{"compound": "Mn in bcc Mo (at the Σ7 (321)[-111] STGB)", "system": "taking the place of molybdenum atoms, 5.38 solute atoms per square nanometre", "method": "LDA + Landauer transport", "remark": "the same calculation in r2SCAN missed its lab check on pure metals' clean boundaries; the solute changed the boundary's structure; the functionals differ widely on the added resistance; what a magnetic solute adds depends strongly on the functional; the functionals differ on the solute's moment; may not be converged", "RA_doped − RA_clean [fΩ m²]": 0.067, "specific resistance (resistance × area) [fΩ m²]": 0.795, "mean electron reflection probability [%]": 49.8, "conductance per area from the Landauer formula [×10¹⁵ S/m²]": 0.6265}
{"compound": "H-decorated Σ11 (332)[1-10] STGB of FCC Cu", "system": "interstitially segregated, 0.83 solute atoms per square nanometre", "method": "PBEsol + Landauer transport", "remark": "the same calculation in r2SCAN missed its lab check on pure metals' clean boundaries; may not be converged", "RA_doped − RA_clean [fΩ m²]": 0.014, "specific resistance (resistance × area) [fΩ m²]": 0.195, "mean electron reflection probability [%]": 18.0, "conductance per area from the Landauer formula [×10¹⁵ S/m²]": 0.9201}
{"compound": "MnP-type NiSi (011) twin boundary with Mg in place of Ni", "system": "with 3.01 solute atoms per square nanometre", "method": "r²SCAN + Landauer transport", "remark": "this method missed its lab check on pure metals' clean boundaries; the solute changed the boundary's structure; may not be converged", "RA_doped − RA_clean [fΩ m²]": 0.21, "specific resistance (resistance × area) [fΩ m²]": 2.05, "mean electron reflection probability [%]": 53.5, "conductance per area from the Landauer formula [×10¹⁵ S/m²]": 0.2615}
{"compound": "symmetric Σ5 [001] tilt grain boundary on the (210) plane of CsCl-type RuAl containing Ni in place of Ru", "system": "with 2.51 solute atoms per square nanometre", "method": "PBEsol + Landauer transport", "remark": "the same calculation in r2SCAN missed its lab check on pure metals' clean boundaries; the solute hardly binds there; the solute's site lies off the boundary plane; may not be converged", "RA_doped − RA_clean [fΩ m²]": 0.34, "specific resistance (resistance × area) [fΩ m²]": 2.04, "mean electron reflection probability [%]": 73.2, "conductance per area from the Landauer formula [×10¹⁵ S/m²]": 0.3596}
{"compound": "Co at the Σ9 (221)[1-10] symmetric tilt grain boundary in fcc Ir", "system": "taking the place of iridium atoms, 2.25 solute atoms per square nanometre", "method": "PBEsol + Landauer transport", "remark": "the same calculation in r2SCAN missed its lab check on pure metals' clean boundaries; the functionals differ widely on the added resistance; what a magnetic solute adds depends strongly on the functional; may not be converged", "RA_doped − RA_clean [fΩ m²]": 0.074, "specific resistance (resistance × area) [fΩ m²]": 0.684, "mean electron reflection probability [%]": 57.5, "conductance per area from the Landauer formula [×10¹⁵ S/m²]": 0.8407}
{"compound": "C at a symmetric tilt GB (Σ11, GB plane (332), rotation axis [1-10]) in W (bcc)", "system": "interstitially segregated, 4.25 solute atoms per square nanometre", "method": "PBEsol + Landauer transport", "remark": "the same calculation in r2SCAN missed its lab check on pure metals' clean boundaries; the functionals differ widely on the added resistance; may not be converged", "RA_doped − RA_clean [fΩ m²]": -0.020, "specific resistance (resistance × area) [fΩ m²]": 1.52, "mean electron reflection probability [%]": 58.4, "conductance per area from the Landauer formula [×10¹⁵ S/m²]": 0.3840}
{"compound": "magnesium substituting for Al at the Σ11 (113)[1-10] symmetric tilt grain boundary in L1₂ Al3Sc", "system": "with 1.81 solute atoms per square nanometre", "method": "r²SCAN + Landauer transport", "remark": "this method missed its lab check on pure metals' clean boundaries; may not be converged", "RA_doped − RA_clean [fΩ m²]": -0.080, "specific resistance (resistance × area) [fΩ m²]": 1.65, "mean electron reflection probability [%]": 48.6, "conductance per area from the Landauer formula [×10¹⁵ S/m²]": 0.2940}
{"compound": "Ta substituting for Si at the (113) twin boundary in C54 TiSi2", "system": "2.79 solute atoms per nm², with a the shortest axis and c the longest", "method": "PBEsol + Landauer transport", "remark": "the same calculation in r2SCAN missed its lab check on pure metals' clean boundaries; may not be converged", "RA_doped − RA_clean [fΩ m²]": 0.14, "specific resistance (resistance × area) [fΩ m²]": 1.79, "mean electron reflection probability [%]": 51.8, "conductance per area from the Landauer formula [×10¹⁵ S/m²]": 0.2889}
{"compound": "Cu substituting for Ni at the Σ5 (210)[001] symmetric tilt grain boundary in CsCl-type NiAl", "system": "5.45 solute atoms per nm²", "method": "PBEsol + Landauer transport", "remark": "the same calculation in r2SCAN missed its lab check on pure metals' clean boundaries; may not be converged", "RA_doped − RA_clean [fΩ m²]": 0.085, "specific resistance (resistance × area) [fΩ m²]": 0.868, "mean electron reflection probability [%]": 47.0, "conductance per area from the Landauer formula [×10¹⁵ S/m²]": 0.5416}
{"compound": "Ta-doped Σ3 (111)[1-10] coherent twin grain boundary of fcc Rh", "system": "taking the place of rhodium atoms, 5.33 solute atoms per square nanometre", "method": "LAK + Landauer transport", "remark": "the same calculation in r2SCAN missed its lab check on pure metals' clean boundaries; may not be converged", "RA_doped − RA_clean [fΩ m²]": 0.286, "specific resistance (resistance × area) [fΩ m²]": 0.353, "mean electron reflection probability [%]": 44.1, "conductance per area from the Landauer formula [×10¹⁵ S/m²]": 1.248}
{"compound": "S impurity at the hcp Ru (11-23)[1-100] symmetric tilt GB", "system": "taking the place of ruthenium atoms, 1.21 solute atoms per square nanometre", "method": "r²SCAN + Landauer transport", "remark": "this method missed its lab check on pure metals' clean boundaries; may not be converged", "RA_doped − RA_clean [fΩ m²]": 0.028, "specific resistance (resistance × area) [fΩ m²]": 0.678, "mean electron reflection probability [%]": 54.1, "conductance per area from the Landauer formula [×10¹⁵ S/m²]": 0.7991}
{"compound": "fcc Al Σ3(112)[1-10] symmetric tilt GB with Ni solute", "system": "interstitially segregated, 2.56 solute atoms per square nanometre", "method": "PBEsol + Landauer transport", "remark": "the same calculation in r2SCAN missed its lab check on pure metals' clean boundaries; the solute changed the boundary's structure; may not be converged", "RA_doped − RA_clean [fΩ m²]": 0.127, "specific resistance (resistance × area) [fΩ m²]": 0.423, "mean electron reflection probability [%]": 38.7, "conductance per area from the Landauer formula [×10¹⁵ S/m²]": 0.9159}
{"compound": "θ-CuAl2 (211) twin boundary with Ru replacing Al", "system": "with 2.71 solute atoms per square nanometre", "method": "r²SCAN + Landauer transport", "remark": "this method missed its lab check on pure metals' clean boundaries; may include another fault beside the boundary; may not be converged", "RA_doped − RA_clean [fΩ m²]": 0.467, "specific resistance (resistance × area) [fΩ m²]": 1.38, "mean electron reflection probability [%]": 56.8, "conductance per area from the Landauer formula [×10¹⁵ S/m²]": 0.4110}